Simulation summary

According to transition-state theory on ωB97M-V//r²SCAN+rVV10, the reaction O-SiH(NMe2)2* + H2O2 → O-Si(NMe2)2(OH)* + H2O (oxidant's insertion; following O-H* + SiH(NMe2)3 → O-SiH(NMe2)2* + HNMe2; the grafted Si is bonded to one O of the surface) on hydroxylated (101) surface of α-cristobalite SiO₂, 4.9 OH nm⁻², all single silanols (1.63 nm² surface cell) (remark: not checked against measurements) has a log10 of the rate constant of crossing the barrier in s⁻¹ (from the adsorbed state, 300 °C) of -0.3 and a log10 of the rate constant of crossing the barrier in s⁻¹ (from the adsorbed state, 400 °C) of 1.7.

At the transition-state theory on RPBE//r²SCAN+rVV10 level, the reaction AlCl2* → AlCl* + Cl* (decomposition of an adsorbed fragment; the group's Cl moves to a surface Si atom that is two bonds from its site, and its Al atom bonds to a surface Si atom that is three or more bonds from its site) at the two atoms of one dimer (Si-AlCl2 and Si-Cl) on otherwise clean Si(001)-2×1 (2.36 nm² cell) (remark: r2SCAN+rVV10 missed its lab check on barriers; the saddle may be that of another motion; the surface rearranged as it relaxed) shows a log10 of the rate constant of crossing the barrier in s⁻¹ (from an intermediate, 400 °C) of 10.7, a log10 of the rate constant of crossing the barrier in s⁻¹ (from an intermediate, 600 °C) of 11.2, a log10 of the rate constant of crossing the barrier in s⁻¹ (from an intermediate, 800 °C) of 11.5 and a log10 of the rate constant of crossing the barrier in s⁻¹ (from an intermediate, 1000 °C) of 11.7.

At the transition-state theory on r²SCAN+rVV10 level, the reaction GeH3* + H* → GeH2* + H2(g) (elimination from an adsorbed fragment; the group's H leaves with the other site's H) at the two atoms of one dimer (Ge-GeH3 and Ge-H) on otherwise H-terminated Si(001)-(2×1) (2.36 nm² surface cell) (remark: not checked against measurements; may be too high, as the path was followed without spin) shows a log10 of the rate constant of crossing the barrier in s⁻¹ (400 °C) of -2.0, a log10 of the rate constant of crossing the barrier in s⁻¹ (600 °C) of 1.7, a log10 of the rate constant of crossing the barrier in s⁻¹ (800 °C) of 4.1 and a log10 of the rate constant of crossing the barrier in s⁻¹ (1000 °C) of 5.8.